Formula & Symmetry & Case & Functional & Result \\
\hline
Sc6In2O & P-3m1 & partner: Mg(0001) & r2SCAN+rVV10 & DFT (r2SCAN+rVV10) work of adhesion to the magnesium (0001) surface 1.89 J/m²; r2SCAN+rVV10 wetting ratio with Mg(0001) 1.34 \\
L12 ErAl3 & - & partner: Mg(0001) & r2SCAN+rVV10 & DFT (r2SCAN+rVV10) work of adhesion to the magnesium (0001) surface 1.93 J/m² \\
Ta4Ni2O & Fd-3m, no. 227 & partner: Mg(0001) & r2SCAN+rVV10 & DFT (r2SCAN+rVV10) work of adhesion to the magnesium (0001) surface 3.42 J/m² \\
Ti4Ni2O & R3m, no. 160 & partner: Mg(0001), face: (0 0 1) & r2SCAN+rVV10 & DFT (r2SCAN+rVV10) work of adhesion to the magnesium (0001) surface 2.98 J/m² \\
YNi2Si2 & I4/mmm, no. 139 & partner: Mg(0001) & r2SCAN+rVV10 & DFT (r2SCAN+rVV10) work of adhesion to the magnesium (0001) surface 2.02 J/m² \\
Ti3CN & R3m & partner: Mg(0001) & r2SCAN+rVV10 & DFT (r2SCAN+rVV10) work of adhesion to the magnesium (0001) surface 3.12 J/m² \\